formula & space group & theory & density of states within about 0.4 eV of the Fermi level [states/eV per atom] \\
\hline
Ru6PdNiSi4 & Pm & PBE & 0.810 \\